DFT results

HSE06 run on 4H-SiC (P63mc), F_i-Sc_Si complex, 4H polytype, charge +1, spin 1/2, on the quasi-cubic site of Si, about Cs symmetry, nucleus: C with 3 Si at 1.86 to 1.88 Å and 1 Sc at 2.17 Å, with the most spin finished: principal ¹³C hyperfine coupling constant of smallest magnitude = 8.92 MHz, principal ¹³C hyperfine coupling constant of intermediate magnitude = 9.18 MHz, largest-magnitude principal value of the ¹³C hyperfine tensor = 177 MHz, part of the ¹³C hyperfine constant a_iso due to core-electron spin polarization = -64.7 MHz
r2SCAN+rVV10 run on ZrCp(NMe2)3 adsorbed on bare wurtzite ZnO(10-10), molecularly adsorbed at 0.54 per nm² (remark: partly dissociated, with a bond stretched by over 18%) finished: slab deformation energy = 1.13 eV, adsorbate deformation energy = 2.95 eV, E_int between the deformed adsorbate and surface = -7.26 eV, change in nonlocal dispersion energy on adsorption = -0.98 eV
r2SCAN on HSE06 geometries run on zircon-type HfSiO4, Cu_Hf, charge 0, spin 3/2, about Cs symmetry, nucleus: Si with 4 O at 1.57 to 1.67 Å, 3.49 Å from the atom with the most spin (remark: a lower, rearranged state exists; the ground state is unsure; the isotropic part lacks core polarization) finished: ²⁹Si a_iso = 9.70 MHz, anisotropic part b of the silicon-29 hyperfine interaction (where A∥ = a + 2b) = -0.14 MHz
r2SCAN+rVV10 run on 2H-MoSe2 (P63/mmc) with Sb on 1% of the Se sites (3.2×10²⁰ cm⁻³), bulk layered crystal, periodic array of neutral dopants, at the undoped r2SCAN+rVV10 lattice (remark: not checked against measurements) finished: mean linear strain ε_lin if the fixed-cell constraint were released = 0.005 %, relative c-axis expansion expected on cell optimization = -0.269 %, lattice strain ε⊥c for an unconstrained cell = 0.142 %, linear lattice strain per unit dopant concentration = 0.16 Å3, calculated bandgap variation arising from impurity-induced lattice strain alone = -0.016 eV
PBE0-D3(BJ)//ωB97X-D3(BJ) run on the reactant complex of the gas-phase ligand exchange RhHCl2 + BH3 → RhH2Cl + BH2Cl, triplet (remark: not checked against measurements) finished: enthalpy minus the summed enthalpies of the isolated reactants, all at 298 K = -95.9 kJ/mol
harmonic transition-state theory on r2SCAN+rVV10//rev-vdW-DF2 run on reaction [CH3][N]1[SiH]2[N]([CH3])[C]12[CH3]* → cyclo[C(CH3)(NCH3)N(CH3)SiH]* on Ni/Si-terminated NiSi(010) (axes b < a < c) (remark: the same calculation in rev-vdW-DF2 missed its lab check on barriers; a pose with a barely broken bond is lower; it probably has a faster way to split; further bonds break past the saddle) finished: lg(k_fwd/s⁻¹) at 200 °C = 8.9, lg(k_fwd/s⁻¹) at 300 °C = 9.7, lg(k_fwd/s⁻¹) at 400 °C = 10.3
r2SCAN run on Ga vacancy with added 3 H near the interface of amorphous Al2O3 on β-Ga2O3(-201), 2.3 Å inside β-phase Ga2O3 from interface #1 (remark: one site in one model; not checked against measurements) finished: passivation reaction energy (negative if exothermic) exchanging atoms with H2 molecules (Fermi level at mid-gap of β-Ga2O3) = -7.17 eV
r2SCAN+rVV10 run on polar orthorhombic (Pca21) HfO2 with Y on 12.5% of the cation sites and compensating vacancies on 3.12% of the O sites, film orientation (111), 0% biaxial strain, Hf28Y4O62 simulation cell, one quasi-random structure finished: mean displacement of the anions along the polar axis from the cubic fluorite positions = 0.239 Å
optB88-vdW//rev-vdW-DF2 run on MoOI2(ads) → MoI2(ads) + O(ads) on Si-terminated Mo5Si3(110) (remark: the same calculation in rev-vdW-DF2 missed its lab check; the saddle has no imaginary mode on a rigid slab) finished: transition-state energy relative to the adsorbed reactant = 0.27 eV
r2SCAN run on B diffusion along the Σ5 (210)[001] symmetric tilt grain boundary in fcc Cu (remark: this method missed its lab check; may depend on the cell's width) finished: activation energy for migration of interstitial B along [1-20] = 1.45 eV
r2SCAN run on amorphous Ga-Zn oxide (Ga:Zn = 1:5), O atom (bonded to 4 Zn; 2.87 Å from the defect) at interstitial H (charge -1; as H on metal; nearest metals Zn at 1.6 Å, Zn at 1.7 Å, Zn at 2.7 Å, Zn at 2.9 Å and Zn at 3.0 Å) (remark: such values missed their lab check; a learned potential made the glass; usually not the lowest form at this charge; includes a lasting rearrangement of the glass) finished: ¹⁷O QCC (C_Q) = -1.95 MHz, asymmetry parameter η of the electric field gradient tensor = 0.17
r2SCAN run on amorphous In-Ga-Zn oxide (In:Ga:Zn = 2:2:1), O atom (of a hydroxyl; neighbours In at 2.17 Å (which has 5 O), In at 2.28 Å (6 O); H at 0.970 Å; 0.97 Å from the defect) at interstitial H (charge -1; as a hydroxyl; nearest metals In at 2.6 Å, Ga at 2.7 Å, In at 2.8 Å, Ga at 2.8 Å and In at 2.8 Å) (remark: such values missed their lab check; a learned potential made the glass; metals trap two of the electrons, and in HSE06 such forms are almost never as stable as charge +1; includes a lasting rearrangement of the glass; the sign means little, as η is near 1) finished: ¹⁷O QCC (C_Q) = -6.60 MHz, asymmetry parameter η of the electric field gradient tensor = 0.90
ωB97X-D3(BJ) run on the product complex of the gas-phase protolysis Ir(EtCp)(CO)2 + N2H4 → Ir(NH2NH)(CO)2 + EtCpH, singlet; EtCpH: 1-ethylcyclopentadiene finished: Ir-C internuclear distance for the bond broken in going from reactants to products = 3.79 Å, Ir–C Mayer BO (bond cleaved in the reaction) = 0.00, H-N internuclear distance for the bond broken in going from reactants to products = 3.78 Å, H–N Mayer BO (bond cleaved in the reaction) = 0.00, distance between the Ir and N atoms that become bonded in the reaction = 2.03 Å, MBO(Ir–N) for the bond formed during the reaction = 1.32
LDA run on (Bi, Li) co-doped SrZrO3 perovskite (1 Bi and 1 Li on Sr sites per 8 f.u.), Pm-symmetry configuration, lowest in energy of those found, stress σ = 0, pseudocubic directions with c ≥ b ≥ a (remark: the same calculation in r2SCAN+rVV10 missed its lab check; the cell is polar, so this may be a frozen ferroelectric's response) finished: frequency of the soft mode polarized along a = 63 cm^-1, polar soft-mode frequency ωSM along b = 104 cm^-1, soft-mode frequency (E ∥ c) = 65 cm^-1, fractional soft-mode contribution to ε_ion along a = 0.11, soft-mode fraction of the ionic dielectric tensor component ε_ion,bb = 0.10, relative contribution of the soft mode to the lattice dielectric constant along c = 0.20
HSE06 run on monoclinic HfO2 (P21/c), W on Hf's site next to Zr on Hf's site, charge +1, spin 1/2, about C1 symmetry, nucleus: Hf with 7 O at 2.04 to 2.28 Å, 3.41 Å from the atom with the most spin (remark: hardly checked against measurements for such a metal; the isotropic part lacks core polarization) finished: hafnium-177 hyperfine interaction tensor eigenvalue closest to zero = 6.48 MHz, ¹⁷⁷Hf HFC principal value Aii (second largest in magnitude) = 7.10 MHz, largest-magnitude principal value of the ¹⁷⁷Hf hyperfine tensor = 8.77 MHz
rev-vdW-DF2 run on (CH3)3CNH2* → (CH3)3CNH* + H* on Mo(110) precovered with 10.7 O/nm², slab area 1.12 × 10⁻¹⁴ cm² per cell (remark: the layer has a lower arrangement that the search missed; the barrier may be too high, as the path starts above the reactants' lowest state; the layer rearranges into a higher form than its reference, and a lower one may exist) finished: dTS(N-H), breaking bond = 1.51 Å, imaginary frequency of the transition state (magnitude, rigid slab) = 1189 cm^-1, q_Bader(ads) at the TS = -0.19 e, ZPE correction to the forward barrier = -0.20 eV